Crystal	Symmetry	System	Theory	Result
WMoS4	-	sheet, +2% uniaxial strain in its plane, at right angles to a shortest lattice vector	Stillinger-Weber (force field)	ΔE vs. the undeformed cell 3.767 meV atom⁻¹; uniaxial stress as force per unit width (positive for tension) 2.123 N/m
CuGaO8W2	P2	[001] axis strained by -3.6%, remaining dimensions unchanged	r²SCAN+D3(BJ)	ΔE vs. the undeformed cell 14.89 meV atom⁻¹; uniaxial stress (+ tensile, − compressive) -12.87 GPa
ordered BiTe0.5Se0.5	P3m1	+2.25% biaxial strain parallel to (0001)	MACE-MPA-0+D3(BJ) (machine-learned potential)	ΔE vs. the undeformed cell 5.632 meV atom⁻¹; mean in-plane stress σ∥ (positive = tensile) 1.257 GPa
ordered Cd0.25Hg0.25Zn0.5Te	Cm	[010] axis strained by +3%, remaining dimensions unchanged	Stillinger-Weber (force field)	ΔE vs. the undeformed cell 6.706 meV atom⁻¹; uniaxial stress (+ tensile, − compressive) 2.280 GPa
Al2NP	R3m	+1.6% uniaxial strain along [1-100]	PBEsol	ΔE vs. the undeformed cell 1.262 meV atom⁻¹; uniaxial stress (+ tensile, − compressive) 2.028 GPa
IrPt3Si4	Pm	shear strain of +4.5% between the [001] and [010] directions	CHGNet 0.3.0 (machine-learned potential)	ΔE vs. the undeformed cell -3.565 meV atom⁻¹; shear stress 0.381 GPa
O6Si2Zr	C222	(001) plane strained biaxially by +3.6%, remaining dimensions unchanged	rigid-ion Morse (force field)	ΔE vs. the undeformed cell 30.91 meV atom⁻¹; mean in-plane stress σ∥ (positive = tensile) 7.373 GPa
ordered Ba0.5Ca0.5Al3.5Ga0.5	P2	(010) plane strained biaxially by +2%, remaining dimensions unchanged	PBE	ΔE vs. the undeformed cell 6.619 meV atom⁻¹; mean in-plane stress σ∥ (positive = tensile) 2.287 GPa